Calculated properties

Sr3Ta4O12 (Im-3), neutral B interstitial, 38-atom cell; r2SCAN; maximum host-atom displacement 0.506 Å
Rh2Co3Ni (P3m1), (11-20) surface, 3.9 Å film; r2SCAN; density of states N(E) averaged over approximately E_F ± 0.2 eV 0.912 states/eV per atom; spin polarization near the Fermi level -56.09 %; largest atomic spin magnetic moment 2.186 μ_B
Ba₃Ru₂ZnO₉ (P-3m1), neutral V(Ru), relative to the pure elements, supercell of 30 atoms; r2SCAN; formation energy 6.7 eV
L12 AuCu₃, Li(Au), 1 out of 8; LDA; density of states N(E) averaged over approximately E_F ± 0.4 eV 0.287 states/eV per atom